Q: What does DFT-r2SCAN give for YNi$_2$Si$_2$ (I4/mmm)?
A: The theoretical band gap is 0.00 eV.

Q: What does DFT-HSE06 give for LiPaN$_2$ (P2/m)?
A: The theoretical band gap is 2.84 eV.

Task: estimate the DFT-HSE06 result for Zr$_9$O$_{10}$ (Amm2).
Answer: theoretical band gap 0.42 eV

Task: estimate the DFT-r2SCAN result for T2-Ta$_5$SiB$_2$.
Answer: theoretical band gap 0.00 eV